First-principles data

crystal, space group, case, functional, result
Bi4Se3Te3, "R3m, No. 160", at 300 K, r²SCAN+rVV10, phonon thermal conductivity 1.6 W/m-K; monoisotopic lattice thermal conductivity 1.6 W/m-K; κ_L at 100 nm grain size 1.1 W/m-K; phononic thermal diffusivity 1.2 mm²/s; volumetric heat capacity at constant volume 1.27 MJ/(m³ K); mode-heat-capacity-weighted average anharmonic linewidth as a percentage of frequency 3.3
AuF2, Immm, at 300 K, r²SCAN+rVV10, a-axis phonon thermal conductivity κ_ph 20 W/m-K; lattice thermal conductivity along the b axis 1.6 W/m-K; κ_ph ∥ c 1.9 W/m-K